Computed values

adsorbate-free Cu(111), surface Cu atom (bonded to 9 Cu, and to N of the adsorbate; 0.2 Å above the adsorbate-free surface's top heavy atom; one of 2 alike) beside the adsorbed product of the step SiMe3* → SiMe2* + Me* (earlier: SiMe3(NMe2) dissociates at its bond to NMe2), 1.14 nm⁻² coverage
functional: r²SCAN+rVV10
remark: the product may have lower forms
smallest bonded Cu–Cu distance: 2.49 Å
longest Cu–Cu bond: 2.64 Å
interatomic distance of the Cu-N bond (substrate to adsorbate): 2.03 Å